Calculated properties

Within PBEsol, a neutral Cu_i center in B4 MgO (in the magnesium-rich limit, using a cell of 36 atoms) is found to have a formation enthalpy of 5.2 eV.
A neutral As_Ag center in hexagonal SrAgAs (P6_3/mmc) (vs. pure elements, 24 atoms/cell) was studied in LDA, where its formation enthalpy equals 0.6 eV.
A neutral Al_Ga center (site 1 of 2) in triclinic Ga2Al3As5 (P1) (vs. pure elements, 30 atoms/cell) was studied in r2SCAN (remark: doubtful: it includes the strain energy of another functional's geometry), where its formation enthalpy equals -0.4 eV.
Within PBE, a neutral Zr vacancy in ZrW2 (Fd-3m) (24-atom cell, W-rich) is found to have a formation enthalpy of 5.8 eV.
A neutral Ga_i center in hexagonal Ti2GaAs3 (P-6m2) (vs. pure elements, 24 atoms/cell) was studied in LDA (remark: doubtful: it includes the strain energy of another functional's geometry), where its formation enthalpy equals -0.3 eV.
A neutral V_Se center in zinc-blende ZnSe (F-43m) (in the zinc-rich limit, using a cell of 32 atoms) was studied in SevenNet-0+D3(BJ) (machine-learned potential), where its formation enthalpy equals 2.4 eV.
A neutral Ta_Mn center in rhombohedral TaMnB4 (R3m) (+1% biaxial (0001) strain, 24-atom supercell, elemental reference states) was studied in PET-OMat-S (machine-learned potential), where its formation enthalpy equals 0.2 eV.
A neutral Al_Ga center in monoclinic Al2GaAs3 (Cc) (vs. pure elements, 36 atoms/cell) was studied in PBE+D4 (remark: doubtful: it includes the strain energy of another functional's geometry), where its formation enthalpy equals -0.3 eV.
Within PET-OMat-S (machine-learned potential), a neutral V_Al center (site 1 of 2) in trigonal InGaAlN3 (P3m1) (vs. pure elements, 36 atoms/cell) is found to have a formation enthalpy of 8.2 eV.
Within PBE+D3(BJ), a neutral V_Se center (3-fold site) in rhombohedral Sc2Se2Te (R3m) (-1% biaxial (0001) strain, 35-atom supercell, elemental reference states) (remark: doubtful) is found to have a formation enthalpy of 3.5 eV.
A neutral Se_Pb center (site 6 of 6) in monoclinic Pb6SSe3Te2 (Pm) (vs. pure elements, 24 atoms/cell) was studied in optB86b-vdW (remark: doubtful: it includes the strain energy of another functional's geometry), where its formation enthalpy equals 2.3 eV.
Within PBE+D3(BJ), a neutral Sn_Se center (site 3 of 3) in trigonal SnPtSSe3 (P3m1) (vs. pure elements, 24 atoms/cell) is found to have a formation enthalpy of 0.4 eV.